DFT results

compound; method; energy barrier for descending a step [eV]; log₁₀(N_isl/cm⁻²); exposed seed fraction at a nominal coverage of 1 ML [%]; atoms exchanged into the seed [%]
Ag overlayer formed on Pd(100) at T = 252 K and F = 0.01 ML s⁻¹; VASP (PBE); 0.469; 12.64; 20.8; 0.0